First-principles data

PW91 predicts that KRbSn<sub>2</sub>O<sub>3</sub> (space group #166) has an electron effective mass m* of 0.29 m0.
r2SCAN meta-GGA predicts that NaLiCu<sub>2</sub>TiSe<sub>4</sub> (space group #111) has an electron effective mass m* of 1.36 m0.
PBE+D3(BJ) gives a free-standing 2D crystal of ordered WS<sub>1.5</sub>Se<sub>0.5</sub> (space group #8) (1 layer) (remark: doubtful) an electron effective mass m* of 0.41 m0.
r2SCAN+D3(BJ) predicts that SnPt<sub>2</sub>S<sub>2</sub>Se<sub>4</sub> (space group #5) (remark: doubtful) has an electron effective mass m* of 0.68 m0.
mBJ predicts that In2Ga3ScN6 (space group Pm) has an electron effective mass m* of 0.24 m0.
DFT (PBE) gives ordered NaTa<sub>0.5</sub>Nb<sub>0.5</sub>O<sub>3</sub> (space group #83) (remark: doubtful) an electron effective mass m* of 0.44 m0.
PBEsol+D3(BJ) predicts that a free-standing 2D crystal of bismuth tellurium iodide (space group #156) (2 layers) has an electron effective mass m* of 0.28 m0.
r2SCAN meta-GGA gives a free-standing 2D crystal of ordered ZrNCl<sub>0.75</sub>I<sub>0.125</sub>Br<sub>0.125</sub> an electron effective mass m* of 0.35 m0.
DFT (PBEsol) gives ordered Ta<sub>1.5</sub>Nb<sub>0.5</sub>O<sub>5</sub> (space group #6) (remark: doubtful) an electron effective mass m* of 1.34 m0.
DFT-LDA gives a free-standing 2D crystal of alpha-germanium(II) sulfide (4 layers) (remark: doubtful) an electron effective mass m* of 0.54 m0.
PBE+D3 predicts that ordered Al<sub>0.5</sub>Ga<sub>0.5</sub>As<sub>0.75</sub>Sb<sub>0.25</sub> (space group #25) has an electron effective mass m* of 0.13 m0.
r2SCAN meta-GGA gives Sr<sub>2</sub>CaAsBr<sub>3</sub> (space group #123) an electron effective mass m* of 0.42 m0.